Calculated properties

[HSE06 on r2SCAN geometries] gallium zinc oxide (amorphous, 1 Ga per 5 Zn), Zn atom (bonded to 3 O; 3.45 Å from the defect) at an O vacancy holding one H (charge -1; as H on metal; the missing O was bonded to 4 Zn; nearest metals Zn at 1.6 Å, Zn at 1.8 Å, Zn at 2.1 Å, Zn at 2.3 Å and Zn at 3.1 Å) (remark: such values missed their lab check; a learned potential made the glass; it may ionize in a larger cell; metals trap two of the electrons, and in HSE06 such forms are almost never as stable as charge +1): ⁶⁷Zn quadrupole coupling constant (C_Q) = 50.5 MHz
[LAK on r2SCAN geometries] amorphous Ga-Zn oxide (Ga:Zn = 1:2), Zn atom (bonded to 3 O and 1 H; to 4 O without the defect; 1.66 Å from the defect) at an O vacancy holding one H (charge +1; as H on metal; the missing O was bonded to 1 Ga and 3 Zn; nearest metals Zn at 1.8 Å, Zn at 1.9 Å, Zn at 2.8 Å, Ga at 3.0 Å and Zn at 3.2 Å) (remark: such values missed their lab check; a learned potential made the glass; includes a lasting rearrangement of the glass): ⁶⁷Zn quadrupole coupling constant (C_Q) = 25.8 MHz
[LAK on r2SCAN geometries] indium zinc oxide (amorphous, 1 In per 2 Zn), Zn atom (neighbours O at 1.94, 1.99 and 2.01 Å; H at 1.68 Å; nearest metal Zn at 2.94 Å; 1.68 Å from the defect) at an O vacancy holding two H (charge +2; as one H on metal and a hydroxyl; the missing O was bonded to 2 In and 2 Zn; nearest metals Zn at 1.9 Å, In at 2.4 Å, Zn at 2.7 Å, In at 2.7 Å and Zn at 3.1 Å) (remark: such values missed their lab check; a learned potential made the glass): ⁶⁷Zn quadrupole coupling constant (C_Q) = -15.7 MHz, asymmetry η_Q of the quadrupole coupling tensor = 0.69
[r2SCAN] amorphous In-Ga-Zn oxide (In:Ga:Zn = 2:1:3), Zn atom (bonded to 4 O; 2.55 Å from the defect) at interstitial H (charge -1; as a hydroxyl; nearest metals Zn at 2.5 Å, In at 2.5 Å, Zn at 2.5 Å, Zn at 2.6 Å and In at 2.7 Å) (remark: such values missed their lab check; a learned potential made the glass; it may ionize in a larger cell; metals trap two of the electrons, and in HSE06 such forms are almost never as stable as charge +1): ⁶⁷Zn quadrupole coupling constant (C_Q) = 16.1 MHz, asymmetry η_Q of the quadrupole coupling tensor = 0.35